Calculated properties

| Compound | Symmetry | Case | Functional | Remark | ΔE$_{sub}$ [eV] |
|---|---|---|---|---|---|
| GST (Ge$_2$Sb$_2$Te$_5$) | No. 8 | lead-for-antimony substitution (site 1 of 2), 1/8 substitution | PET-MAD-S 1.6 (machine-learned potential) | - | -0.59 |
| TiMoTe4 | P-6m2 | Sc substituting for Mo, 1 in 4 | PET-OMat-S (machine-learned potential) | doubtful: it includes the strain energy of another functional's geometry | -0.90 |
| ordered Si$_{0.5}$Ge$_{0.5}$ | No. 25 | antimony-for-germanium substitution (site 3 of 4), 1/12 substitution | PET-OMAD-S (machine-learned potential) | - | 0.82 |
| HfZrSi2O8 | I-4 | N substituting for O (site 1 of 2), 1 in 16 | PW91 | doubtful: it includes the strain energy of another functional's geometry | 4.49 |
| ordered W$_{0.5}$Mo$_{0.5}$O$_2$ | No. 187 | niobium-for-tungsten substitution, 1/4 substitution | r2SCAN+rVV10 | doubtful: it includes the strain energy of another functional's geometry | -0.91 |
| TaNbC | No. 156 | boron-for-carbon substitution, 1/9 substitution | PBE | doubtful: it includes the strain energy of another functional's geometry | 0.62 |
| Heusler LiAg$_2$Sn | - | indium-for-tin substitution, 1/8 substitution | PBEsol | - | 0.02 |
| HfTaC2 | R-3m | B substituting for C, 1 in 14 | PET-MAD-S 1.6 (machine-learned potential) | - | 0.46 |